{"formula": "an O vacancy with Mg in place of Hf beside it near the interface of amorphous HfO2 on amorphous InGaZnO4", "case": "0.0 Å into the amorphous HfO2 from interface 1", "xc": "TASK", "remark": "one site in one model; shallow levels aren't counted; includes a wider rearrangement of the stack", "thermodynamically stable charge state for all Fermi levels in the gap of amorphous InGaZnO4 [e]": 0.00}
{"formula": "missing O atom with H added, near the boundary of amorphous Al2O3 on amorphous InGaZnO4", "case": "a-Al2O3 side of interface 2, d = 2.0 Å", "xc": "HISS", "remark": "one site in one model; shallow levels aren't counted; the passivant doesn't stay bonded at the defect; a nearby site is lower; a lower state of another sort isn't counted; includes a wider rearrangement of the stack", "thermodynamically stable charge state for all Fermi levels in the gap of amorphous InGaZnO4 [e]": 3}
{"formula": "complex of one oxygen vacancy and 2 fluorine atoms near the a-SiO2/a-InGaZnO4 interface", "case": "a-InGaZnO4 side of interface 1, d = 3.3 Å", "xc": "HISS", "remark": "one site in one model; shallow levels aren't counted", "thermodynamically stable charge state for all Fermi levels in the gap of amorphous InGaZnO4 [e]": 0.00}